Sn3Si4Ge7 (Cm)
functional: DFT-r2SCAN
remark: doubtful: it includes the strain energy of another functional's geometry
heat of formation: 0.06 eV atom⁻¹

YVSi2 (Pmc21), (010) surface, 10.8 Å film
functional: DFT-PBEsol
workfunction: 3.20 eV

boron monophosphide (BP) (P63/mmc), ultrathin sheet, 3 ML
functional: rev-vdW-DF2
IP: 5.33 eV

MgAgSb (F-43m), (110) surface, 4.6 Å film
functional: DFT-r2SCAN
N(E) within ~0.2 eV of E_F: 0.087 states/eV per atom

MnBi (P63/mmc), (10-10) surface, 14.9 Å film
functional: DFT-PBE
surface energy σ: 0.64 J/m2

As1 Ca1 Fe2 P1(100) (I4mm), film 7.8 angstroms in thickness
functional: DFT (LDA)
remark: doubtful
N(E) within ~0.2 eV of E_F: 1.143 states/eV per atom

Li2VO2F (C2/m), (110) surface, 7.9 Å film
functional: DFT-r2SCAN
surface energy σ: 1.16 J/m2

As1 P2 V3 (Cmcm)
functional: WC
N(E) within ~0.4 eV of E_F: 0.673 states/eV per atom